We ran HSE06+D3(BJ) on a W vacancy near the interface of amorphous HfO2 on monolayer WSe2 (3.2 Å into the monolayer WSe2 from interface 1, at a site bonded to 6 Se) (remark: one site in one model; a metastable level; the carrier is trapped on other atoms nearby; the defect moves or rebonds away from this site; this method missed its lab check) and found that its unrelaxed +1 → 0 transition level above the valence band of monolayer WSe2 is 0.94 eV, its relaxation energy after the vertical transition from charge +1 to 0 is 0.18 eV, its unrelaxed 0 → +1 transition level above the valence band of monolayer WSe2 is 0.52 eV, its relaxation energy after the vertical transition from charge 0 to +1 is 0.24 eV and its ΔQ (+1/0) is 2.3 amu^½ Å.